Task: estimate the HSE06 result for Ga on Al's site next to Zn on Al's site in α-Al2O3 (R-3c) (charge +1, spin 1, about C1 symmetry, nucleus: O with 2 Al at 1.85 to 1.94 Å, 1 Zn at 1.92 Å and 1 Ga at 2.08 Å, 2.86 Å from the atom with the most spin) (remark: HSE06, which gave the structure, may spread the hole too far).
Answer: net p spin on the atom (in its PAW sphere) 0.177 electrons